Calculated properties

| compound | symmetry | system | method | remark | formation enthalpy [eV] |
|---|---|---|---|---|---|
| CoNiSi | Pnma | neutral vacancy on the Co sublattice, Co-rich growth conditions | DFT (r2SCAN) | - | 0.93 |
| rhombohedral tricalcium silicate | - | neutral vacancy on the Si sublattice, Wyckoff 3a, (x, y, z) = (0, 0, 0.44), Si-rich chemical potentials | DFT (r2SCAN) | Another defect let the crystal relax to a form that is 6 meV per atom lower, so the crystal is unstable at 0 K, and these numbers are for the undistorted form | 13.01 |
| O<sub>6</sub>P<sub>2</sub>Pd | Pmna | neutral vacancy on the O sublattice, 8i, frac. coords. 0.11 0.26 0.83, μ_O at the O-rich limit | DFT (r2SCAN) | - | 3.01 |
| Ru<sub>4</sub>Sn<sub>6</sub>Y | I-42m | neutral vacancy on the Y sublattice, Y-rich growth conditions | DFT (r2SCAN) | - | 4.24 |
| Cu2Nb8O21 | C2/m | neutral O vacancy, site 8j at 0.23 0.32 0.89, O-rich | DFT (r2SCAN) | - | 4.43 |
| Al<sub>6</sub>Fe<sub>5</sub> | Immm | neutral vacancy on the Fe sublattice, 4i, frac. coords. 0 0 0.31, μ_Fe at the Fe-rich limit | DFT (r2SCAN) | - | 0.35 |
| AlB2-type chromium diboride | P6/mmm | neutral vacancy on the Cr sublattice, Cr-rich growth conditions | DFT (r2SCAN) | - | 1.39 |
| 3R-copper aluminum oxide | - | neutral vacancy on the O sublattice, O-rich growth conditions | DFT (r2SCAN) | - | 6.12 |
| BBiNi<sub>2</sub>O<sub>10</sub>P<sub>2</sub> | P2<sub>1</sub>/m | neutral vacancy on the Bi sublattice, Bi-rich growth conditions | r²SCAN+U | - | 8.15 |
| NaCuTe | P4/nmm | neutral Te vacancy, Te-rich | DFT (r2SCAN) | - | 2.61 |
| CrSi2-type niobium digermanide | - | neutral vacancy on the Nb sublattice, Nb-rich growth conditions | DFT (r2SCAN) | - | 2.81 |
| Li8TaNb7O24 | R3 | neutral Nb vacancy, site 9b at 0.17 0.83 0.11, Nb-rich | DFT (r2SCAN) | - | 13.80 |
| C<sub>3</sub>H<sub>9</sub>F<sub>6</sub>N<sub>3</sub>O<sub>2</sub>V<sub>2</sub> | P222<sub>1</sub> | neutral vacancy on the C sublattice, 2c position, (x, y, z) = (0, 0.2, 0.25), carbon-rich environment | r²SCAN+U+rVV10 | - | 1.32 |
| cupric oxide | P4<sub>2</sub>/mmc | neutral vacancy on the O sublattice, O-rich growth conditions | DFT (r2SCAN) | - | 2.72 |
| CuAu-I In<sub>0.5</sub>Al<sub>0.5</sub>As | - | neutral vacancy on the As sublattice, As-rich growth conditions | r²SCAN+rVV10 | - | 3.58 |
| ordered inverse spinel zinc orthostannate | P4<sub>1</sub>22 | neutral vacancy on the O sublattice, lattice site 8d, (x, y, z) = (0.01, 0.26, 0.76), μ_O at the O-rich limit | DFT (r2SCAN) | - | 4.21 |
| Fe2P-type GePd<sub>2</sub> | - | neutral vacancy on the Pd sublattice, 3f position, fractional coordinates 0.39, 0, 0, Pd-rich chemical potential | DFT (r2SCAN) | - | 1.21 |
| Au<sub>2</sub>Zr | I4/mmm | neutral vacancy on the Zr sublattice, Zr-rich growth conditions | DFT (r2SCAN) | - | 1.97 |
| ordered InAs<sub>0.75</sub>P<sub>0.25</sub> | Pmm2 | neutral vacancy on the In sublattice, 1b lattice site, (x, y, z) = (0, 0.5, 0.02), In-rich chemical potential limit | r²SCAN+rVV10 | ends as As on In's site beside a vacancy of As | 3.46 |
| Sr2Ru7O18 | P-1 | neutral Sr vacancy, Sr-rich | DFT (r2SCAN) | - | 8.01 |
| Br<sub>2</sub>Cl<sub>2</sub>OTaTl | C2 | neutral vacancy on the Cl sublattice, Cl-rich growth conditions | r²SCAN+rVV10 | - | 3.27 |
| perovskite IrO<sub>3</sub>Sr | - | neutral vacancy on the Sr sublattice, Sr-rich growth conditions | DFT (r2SCAN) | - | 6.76 |
| monocalcium aluminate | P2<sub>1</sub>/m | neutral vacancy on the Al sublattice, 2e site (0.84, 0.25, 0.89), under Al-rich conditions | DFT (r2SCAN) | - | 12.21 |
| LaNiP | P6<sub>3</sub>/mmc | neutral vacancy on the La sublattice, 2b lattice site, (x, y, z) = (0, 0, 0.25), La-rich chemical potential limit | DFT (r2SCAN) | - | 4.07 |